rhombohedral Lu₂Pt₂BiSb (R3m, no. 160)
functional: PBE
remark: doubtful
average DOS within approximately ±0.2 eV of the Fermi level: 0.024 states/eV per atom

RuO2, (100) film, about 9 Å thick, with Se for the outermost O
functional: r2SCAN+rVV10
average DOS within approximately ±0.2 eV of the Fermi level: 0.537 states/eV per atom

tetragonal CoAgAl (I4mm, no. 107), (100) surface plane, 5.8 Å slab
functional: PBE
average DOS within approximately ±0.2 eV of the Fermi level: 1.163 states/eV per atom

rhombohedral iron sesquioxide (Fe₂O₃) (R-3c, no. 167)
functional: PBEsol
average DOS within approximately ±0.2 eV of the Fermi level: 0.777 states/eV per atom
degree of spin polarisation around E_F: -99.05 %
highest spin magnetic moment among all atomic sites: 0.854 μ_B
expt.: Fe2O3 (hematite, R-3c): ordered moment = 4.9 μB (for Fe, bulk)

MnP-type platinum silicide, (100) surface plane, 11.1 Å slab
functional: PBE
average DOS within approximately ±0.2 eV of the Fermi level: 0.296 states/eV per atom

cobalt disilicide (CoSi₂), thin film exposing the (110) face, approximately 9 Å thick, with Ti on the outermost Si sites
functional: r2SCAN
average DOS within approximately ±0.2 eV of the Fermi level: 0.434 states/eV per atom
degree of spin polarisation around E_F: 3.55 %
highest spin magnetic moment among all atomic sites: 0.061 μ_B

orthorhombic Nb₂CN (Imm2, no. 44), (100) surface plane, 9.0 Å slab
functional: PBE
average DOS within approximately ±0.2 eV of the Fermi level: 0.628 states/eV per atom

monoclinic NbWTe₄ (Cm, no. 8), two-dimensional crystal, 1 monolayer
functional: vdW-DF-cx
average DOS within approximately ±0.2 eV of the Fermi level: 0.676 states/eV per atom

cubic thorium hexaboride (ThB₆) (Pm-3m, no. 221), (311) surface plane, 3.7 Å slab
functional: r2SCAN+D4
average DOS within approximately ±0.2 eV of the Fermi level: 0.386 states/eV per atom

hexagonal TiCoSi (P-62m, no. 189), (10-10) surface plane, 15.5 Å slab
functional: PBEsol
average DOS within approximately ±0.2 eV of the Fermi level: 0.895 states/eV per atom

orthorhombic ordered Zr₀.₅Ti₀.₅Si₂ (Pmmn, no. 59), (010) surface plane, 7.2 Å slab
functional: LDA
average DOS within approximately ±0.2 eV of the Fermi level: 0.360 states/eV per atom

CrB-type YGe, (010) surface plane, 21.5 Å slab
functional: PBE
average DOS within approximately ±0.2 eV of the Fermi level: 0.545 states/eV per atom